Simulation summary

Within HSE06-D3(BJ)//r²SCAN+rVV10 with a ωB97M-V cluster correction, the etch step (*O)3SiCl + HCl(g) + H2O(g) → (*O)2SiCl2 + *OH + H2O(g) (HCl breaking the Si-O back bond, with H2O as the proton's relay) on amorphous SiO2 with 4.1 OH per nm² (at the Si that starts bonded to O at 1.60, O at 1.62, O at 1.64 and Cl at 2.04 Å, whose 1.64 Å bond breaks, 1.45 nm² cell) (remark: not checked against measurements; one patch of a glass that a learned potential made; one site of one small amorphous model; the reference surface relaxed to a lower form; the surface is metastable, as it has a lower form) is found to have a pre-reaction coadsorption energy of the two molecules (negative values indicate binding) of -0.94 eV, an E(separated products) − E(separated reactants) of -0.84 eV, an energy of the adsorbed products relative to the separated reactants of -1.58 eV and a desorption energy of the gas-phase product of 0.74 eV.
Within HSE06-D3(BJ)//r²SCAN+rVV10 with a ωB97M-V cluster correction, the etch step (*Si)2(*SiH)Si(NH2) + H2O(g) + H2O(g) → (*Si)(*SiH)Si(NH2)(OH) + *SiH + H2O(g) (H2O breaking the Si-Si back bond, with a second H2O as the proton's relay) on NH2/H-terminated Si(100)-(2×1) (one of each per dimer, all NH2 on one side of the row) (in-plane cell area of 1.18 nm²) (remark: not checked against measurements) is found to have a pre-reaction coadsorption energy of the two molecules (negative values indicate binding) of -1.07 eV, an E(separated products) − E(separated reactants) of -0.42 eV, an energy of the adsorbed products relative to the separated reactants of -0.88 eV and a desorption energy of the gas-phase product of 0.46 eV.